Computed values

formula & symmetry & case & theory & remark & energy relative to the P-3m1 order with 25% unlike pairs [meV/atom] \\
\hline
Ag$_2$TlRbTe$_2$ & Pmma, orthorhombic & ordered, space group P2/m, 50% unlike pairs & DFT-r2SCAN & doubtful: a label or description may not fit the structure that was computed & 12.57 \\